Computed values

MgTiIrPt (I-4m2) by DFT-PBEsol => elastic stiffness c13 155.3 GPa, elastic stiffness c33 281.7 GPa, elastic stiffness c44 109.0 GPa, direction-averaged Drude plasma frequency 4.634 eV, unscreened plasma energy in the basal plane 1.569 eV, ħω_p,c 7.714 eV
BeCd₂SeTe₂ (P3m1) by DFT (LDA) => elastic stiffness c13 38.21 GPa, elastic stiffness c33 105.6 GPa, elastic stiffness c44 15.62 GPa, VRH Poisson's ratio 0.374, polycrystalline longitudinal sound velocity 3.470 km s⁻¹, shear sound speed (polycrystalline) 1.555 km s⁻¹
AuNiSb2 (P-3m1) by DFT-PBEsol => elastic stiffness c13 78.05 GPa, elastic stiffness c33 177.3 GPa, elastic stiffness c44 27.80 GPa, direction-averaged Drude plasma frequency 6.131 eV, unscreened plasma energy in the basal plane 6.559 eV, ħω_p,c 5.169 eV
Ag₃AuSe₂ (R32) by DFT-PBEsol => elastic stiffness c13 27.67 GPa, elastic stiffness c33 76.17 GPa, elastic stiffness c44 0.59 GPa, VRH Poisson's ratio 0.451
ordered CdSe₀.₂Te₀.₈ (R3m) by DFT-PBEsol => elastic stiffness c13 29.47 GPa, elastic stiffness c33 69.71 GPa, elastic stiffness c44 12.36 GPa, VRH Poisson's ratio 0.350, polycrystalline longitudinal sound velocity 3.263 km s⁻¹, shear sound speed (polycrystalline) 1.568 km s⁻¹
MoVSe2Te2 (P3m1) by rVV10 => elastic stiffness c13 13.46 GPa, elastic stiffness c33 51.33 GPa, elastic stiffness c44 9.74 GPa, highest spin moment of any atom 0.877 μB, VRH Poisson's ratio 0.272
MoNiRu (P6̄m2) by DFT-HSE06 => elastic stiffness c13 201.3 GPa, elastic stiffness c33 402.4 GPa, elastic stiffness c44 21.29 GPa, VRH Poisson's ratio 0.419, polycrystalline longitudinal sound velocity 5.702 km s⁻¹, shear sound speed (polycrystalline) 2.129 km s⁻¹
AgCaITe (R3̄m) by rVV10 => elastic stiffness c13 16.23 GPa, elastic stiffness c33 34.43 GPa, elastic stiffness c44 9.03 GPa, VRH Poisson's ratio 0.316
HScSe (P6̄m2) by DFT-PBEsol => elastic stiffness c13 44.88 GPa, elastic stiffness c33 217.6 GPa, elastic stiffness c44 86.79 GPa, VRH Poisson's ratio 0.182, polycrystalline longitudinal sound velocity 6.395 km s⁻¹, shear sound speed (polycrystalline) 3.988 km s⁻¹
AsSc₂Se (P4/mmm) by DFT (LDA) => elastic stiffness c13 27.63 GPa, elastic stiffness c33 248.9 GPa, elastic stiffness c44 44.27 GPa, VRH Poisson's ratio 0.241, polycrystalline longitudinal sound velocity 5.885 km s⁻¹, shear sound speed (polycrystalline) 3.439 km s⁻¹
Pd2AuIn (P4/mmm) by DFT-PBEsol => elastic stiffness c13 143.2 GPa, elastic stiffness c33 221.8 GPa, elastic stiffness c44 85.38 GPa, VRH Poisson's ratio 0.334, polycrystalline longitudinal sound velocity 4.324 km s⁻¹, shear sound speed (polycrystalline) 2.157 km s⁻¹
MgS₃Se₃Zn₅ (P3m1) by DFT-PBEsol => elastic stiffness c13 41.03 GPa, elastic stiffness c33 124.9 GPa, elastic stiffness c44 20.81 GPa, VRH Poisson's ratio 0.325, polycrystalline longitudinal sound velocity 4.804 km s⁻¹, shear sound speed (polycrystalline) 2.444 km s⁻¹
AgSbSn₂ (R3̄m) by DFT-PBEsol => elastic stiffness c13 57.47 GPa, elastic stiffness c33 70.10 GPa, elastic stiffness c44 39.89 GPa, direction-averaged Drude plasma frequency 7.386 eV, unscreened plasma energy in the basal plane 7.064 eV, ħω_p,c 7.992 eV
S₄SnZn₂ (I4̄) by DFT (LDA) => elastic stiffness c13 35.65 GPa, elastic stiffness c33 72.57 GPa, elastic stiffness c44 38.09 GPa, VRH Poisson's ratio 0.256, polycrystalline longitudinal sound velocity 4.539 km s⁻¹, shear sound speed (polycrystalline) 2.598 km s⁻¹
TiIn3 (I4/mmm) by DFT-HSE06 => elastic stiffness c13 44.96 GPa, elastic stiffness c33 142.5 GPa, elastic stiffness c44 42.88 GPa, VRH Poisson's ratio 0.267, polycrystalline longitudinal sound velocity 4.320 km s⁻¹, shear sound speed (polycrystalline) 2.434 km s⁻¹
InMg₂Zr (P4/mmm) by DFT-HSE06 => elastic stiffness c13 38.58 GPa, elastic stiffness c33 117.2 GPa, elastic stiffness c44 59.38 GPa, VRH Poisson's ratio 0.220, polycrystalline longitudinal sound velocity 5.231 km s⁻¹, shear sound speed (polycrystalline) 3.134 km s⁻¹